First-principles data

- bare (111)-oriented rhodium surface, surface Rh atom (bonded to 9 Rh, and to Mo of the adsorbate; 0.1 Å above the adsorbate-free surface's top heavy atom) beside the adsorbed product of the step MoO2Cl2 → MoO2Cl* + Cl*, coverage 1.01 × 10¹⁴ cm⁻²: PBEsol ΔSCF on r2SCAN+rVV10 geometries (remark: its lab check passed, but had no case like this; the product may have lower forms) Rh 3d5/2 binding energy (referenced to the Fermi level, calibrated to one measured line) 307.09 eV, ΔBE(Rh 3d5/2) vs. the substrate peak -0.13 eV